| formula | symmetry | case | functional | remark | result | experimental value |
|---|---|---|---|---|---|---|
| Cr8InGa | P4/m | +3% shear strain between [110] and [001] | MS-B86bl | - | average DOS within approximately ±0.2 eV of the Fermi level 0.112 states/eV per atom; largest single-site spin moment (m_max) 1.950 μB | - |
| BaPt3B | P4mm, no. 99 | - | DFT (PBEsol) | - | cell volume per atom 17.0 A^3/atom | - |
| Sr2ScRuO6 | P4/mmm, no. 123 | P4/mmm order with 33% unlike pairs | DFT (PBEsol) | - | average DOS within approximately ±0.4 eV of the Fermi level 0.560 states/eV per atom; energy difference ΔE with respect to the Fm-3m ordered configuration 106.4 meV/atom | - |
| In4GaP5 | I-4, no. 82 | - | DFT (PBEsol) | without LO-TO splitting | ω_max(Γ) 351 cm-1 | - |
| MnFe4Al3 | P4/mmm, no. 123 | - | PET-OMat-S (machine-learned potential) | - | formation enthalpy -0.25 eV per atom | - |
| Mg3Pd2Zn | Cmmm | - | WC | doubtful: it includes the strain energy of another functional's geometry | formation enthalpy -0.52 eV per atom | - |
| RhGe2 | Fm-3m, no. 225 | - | PET-MAD-S 1.6 (machine-learned potential) | - | K_0 124 GPa | - |
| Sc3As2Te | P63/mmc, no. 194 | - | PET-OMat-S (machine-learned potential) | - | K_0 75 GPa | - |
| C8H6ClN | P-1, no. 2 | - | r²SCAN+D3(BJ) | doubtful | hole conductivity effective mass (directional harmonic mean) 8.193 m_e | - |
| BaInCuTe2Se | Cmc21, no. 36 | - | r2SCAN meta-GGA | - | cell volume per atom 29.2 A^3/atom | - |
| VHfPtSe6 | P3m1, no. 156 | - | rev-vdW-DF2 | - | average DOS within approximately ±0.2 eV of the Fermi level 0.355 states/eV per atom; spin polarization near the Fermi level 67.14 %; largest single-site spin moment (m_max) 1.361 μB | - |
| Ti2TaIr | P42/mmc | - | HSE06 hybrid DFT | - | computed band gap 0.00 eV | - |
| Rb3NaAu2As2 | Pm, no. 6 | - | PBEsol+D3(BJ) | - | electron effective mass m* 0.31 m_e | - |
| NaLiInSbS4 | P2/m, no. 10 | - | HSE06 hybrid DFT | - | cell volume per atom 20.6 A^3/atom | - |
| U2OsC2 | I4/mmm | +1.2% biaxial strain in the (001) plane | DFT (PBEsol) | - | average DOS within approximately ±0.2 eV of the Fermi level 1.604 states/eV per atom; largest single-site spin moment (m_max) 0.050 μB; strain energy E_s 5.070 meV/atom; average of the two in-plane principal stresses (tension taken as positive) 4.694 GPa | - |
| HfReIr2Co2Al2 | P-4m2, no. 115 | - | MACE-MPA-0 (machine-learned potential) | - | K_0 224 GPa | - |
| AuPd4 | I4/mmm | - | HSE06 hybrid DFT | - | formation enthalpy -0.04 eV per atom | - |
| wurtzite AlP | - | -2.25% biaxial strain in the (0001) plane, other dimensions held | DFT (PBEsol) | - | lowest zone-centre optic mode frequency (negative when imaginary) 91.41 cm-1; direction-averaged optical dielectric constant 8.420; directionally averaged long-wavelength refractive index 2.902; birefringence (n_e − n_o) 0.081 | unstrained AlP (zinc-blende, F-43m): electronic permittivity = 7.5; unstrained AlP (zincblende, F-43m): refractive index = 3 (at 500 nm) |
| MnCr2SiSe6 | R3 | -2% biaxial strain in the (0001) plane | r2SCAN meta-GGA | - | cell volume per atom 20.1 A^3/atom | - |
| Hf9Cd3CN2 | P-3m1, no. 164 | - | r2SCAN meta-GGA | - | cell volume per atom 17.7 A^3/atom | - |
| kesterite-type Cu2ZnSnS4 | - | - | r2SCAN meta-GGA | - | computed band gap 0.51 eV | - |
| InAl7N2P6 | Pmm2, no. 25 | +2.4% uniaxial strain along [010], other dimensions held | r²SCAN-L | - | strain energy E_s 5.875 meV/atom; uniaxial stress (+ tensile, − compressive) 4.468 GPa | - |
| Ni5SnAs2 | Immm, no. 71 | - | HSE12s | - | average DOS within approximately ±0.2 eV of the Fermi level 0.369 states/eV per atom | - |
| Ca3MgO | Pm-3m | - | HSEsol+SOC | - | computed band gap 0.00 eV | - |
| CrPd2 | Fmmm, no. 69 | - | PBEsol+SOC | - | magnetic moment 0.00 μB per atom | - |
| CdCu2I4 | I-42m | - | GFN1-xTB (tight binding) | - | electron effective mass m* 0.33 m_e | - |
| CsCuSe | P63/mmc, no. 194 | - | PET-OMAD-S (machine-learned potential) | - | K_0 40 GPa | - |
| PtSnMoSe6 | P3m1, no. 156 | - | PBEsol+DMFT | - | maximum PM-phase persistent d-shell moment 0.578 μB; largest instantaneous d-electron local moment 1.983 μB; quasiparticle mass renormalization 1.469 | - |
| SiSe3 | P21/m, no. 11 | - | r²SCAN+rVV10 | - | cell volume per atom 25.1 A^3/atom | - |
| Hf3Zr3RuSb2 | P-62m, no. 189 | - | MS0 | - | average DOS within approximately ±0.2 eV of the Fermi level 0.877 states/eV per atom | - |
| CuGa2PS2 | I-4m2, no. 119 | - | TM | - | hole conductivity effective mass (directional harmonic mean) 0.365 m_e | - |
| Ba2GaNbO6 | Fm-3m, no. 225 | - | MACE-MPA-0 (machine-learned potential) | - | cell volume per atom 13.6 A^3/atom | - |